Computed values

compound & symmetry & system & method & computed direct gap E$_g$,dir [eV] \\
\hline
BeZnTe$_2$ & P$\bar{4}$m2, no. 115 & [001] axis strained uniaxially by -0.75% & DSH & 2.956 \\